DFT results

At the r2SCAN meta-GGA level, a (100) slab of La5Cu5O13 (lanthanum copper oxide) (space group P4/m, #83) (terminated by O over La) shows a work function of 3.77 eV. According to r2SCAN meta-GGA, the (211) surface of quadruple perovskite SrCu3Fe4O12 (space group Im-3) (ending in O over CuFe (out of SrCuFe2) and O) has a work function of 5.90 eV. According to r2SCAN meta-GGA, the (001) surface of La2MgIn8 (space group P4/mmm) (ending in 2 In over LaIn) has a work function of 4.04 eV. At the r2SCAN meta-GGA level, a (100) slab of SrPdIn intermetallic (space group Pnma, #62) (terminated by Sr over In) shows a work function of 2.42 eV. At the r2SCAN meta-GGA level, the (11-20) surface of Sc3ZnAl3Ge2 (space group P-62m) (ending in 2 Al over ZnGe2) shows a work function of 4.23 eV. According to r2SCAN+rVV10, the NaCl-type gadolinium monotelluride(100) surface (terminated by GdTe over GdTe) has a work function of 2.76 eV. At the r2SCAN meta-GGA level, a (110) slab of VRuAs (vanadium ruthenium arsenide) (space group F-43m, #216) (terminated by VRuAs over VRuAs) shows a work function of 4.24 eV. At the r2SCAN meta-GGA level, the (101) surface of LaScSi (space group I4/mmm) (ending in half a plane of Sc over La) shows a work function of 2.67 eV. According to r2SCAN meta-GGA, a (001) slab of WMo intermetallic (space group Cmmm, #65) (terminated by Mo over W) has a work function of 4.54 eV. According to r2SCAN meta-GGA, a (010) slab of Sc2Nb3Si4 (scandium niobium silicide) (space group Pnma, #62) (terminated by Si over Sc) has a work function of 4.87 eV. At the r2SCAN meta-GGA level, a (110) slab of YCu2O4 (yttrium copper oxide) (space group I4_1/a, #88) (terminated by O over Y) shows a work function of 5.00 eV. According to r2SCAN meta-GGA, the (001) surface of La3Ni3Zn (space group Cmcm) (ending in half a plane of LaNi over La) has a work function of 2.88 eV. At the r2SCAN meta-GGA level, a (10-11) slab of YbNi3 intermetallic (space group R-3m, #166) (terminated by half a layer of Yb over Ni) shows a work function of 3.05 eV. According to r2SCAN meta-GGA, a (001) slab of CuV6O15 (copper vanadium oxide) (space group P-1, #2) (terminated by 2 V over O, O, O, O, O, O, O, O, 2 V, Cu, 2 O, 2 O, 2 O, 2 V and V2O2) has a work function of 4.21 eV. At the r2SCAN meta-GGA level, the (111) surface of SrPtSi (space group P213) (ending in 3 Sr over 3 Pt) shows a work function of 2.39 eV. At the r2SCAN meta-GGA level, a (011) slab of ScMg5In2 intermetallic (space group Amm2, #38) (terminated by MgIn over 2 Mg) shows a work function of 3.85 eV. At the r2SCAN+rVV10 level, a (10-13) slab of La2Fe2I (lanthanum iron iodide) (space group P6_3/mmc, #194) (terminated by I over LaFe) shows a work function of 2.92 eV. At the r2SCAN meta-GGA level, a (001) slab of Ni3Ge2 (nickel germanide) (space group Pmma, #51) (terminated by NiGe over 2 Ni) shows a work function of 4.82 eV. According to r2SCAN meta-GGA, a (100) slab of Co2Ni intermetallic (space group Cmcm, #63) (terminated by half a layer of Ni over Co) has a work function of 4.47 eV. At the r2SCAN meta-GGA level, the (100) surface of LaCoZn2 (space group Cmcm) (ending in LaCoZn2 over LaCoZn2) shows a work function of 3.37 eV. At the r2SCAN meta-GGA level, the (11-22) surface of Zr5Sb3S (space group P63/mcm) (ending in Sb over 2 Zr) shows a work function of 3.78 eV. At the r2SCAN meta-GGA level, the GeNi2Si(110) surface (space group Pmc2_1, #26) (terminated by GeSi over 2 Ni) shows a work function of 4.76 eV. At the r2SCAN meta-GGA level, the cubic Laves phase terbium dialuminide(111) surface (terminated by half a layer of Tb over Al) shows a work function of 3.51 eV. At the r2SCAN meta-GGA level, a (12-31) slab of Zr2Co12P7 (zirconium cobalt phosphide) (space group P-6, #174) (terminated by P over 2 P) shows a work function of 4.51 eV. According to r2SCAN meta-GGA, a (11-21) slab of Sc3Ni2Zn3 intermetallic (space group P-62m, #189) (terminated by 2 Ni over 2 Sc) has a work function of 3.71 eV. According to r2SCAN meta-GGA, a (11-20) slab of Cu5Si (pentacopper silicide) (space group P-62m, #189) (terminated by 3 Cu over Cu2Si) has a work function of 4.70 eV. At the r2SCAN+rVV10 level, the (110) surface of La4Se3S (space group Cmmm) (ending in half a plane of La over 2 Se) shows a work function of 2.98 eV. According to r2SCAN meta-GGA, a (101) slab of Hf2NbIn intermetallic (space group P4/mmm, #123) (terminated by Nb over Hf) has a work function of 3.64 eV. According to r2SCAN meta-GGA, the spinel CuS4V2(111) surface (terminated by V over Cu) has a work function of 3.70 eV. At the r2SCAN meta-GGA level, the (10-10) surface of hP16-WB3 (space group P63/mmc) (ending in WB4 over W2B4) shows a work function of 5.79 eV. At the r2SCAN meta-GGA level, a (010) slab of Ba7Al4Ge9 (barium aluminum germanide) (space group Fmm2, #42) (terminated by 2 Ba over Ge) shows a work function of 1.81 eV. At the r2SCAN meta-GGA level, the (010) surface of La3Cu2Al3 (space group Cmcm) (ending in La over 2 La) shows a work function of 2.60 eV.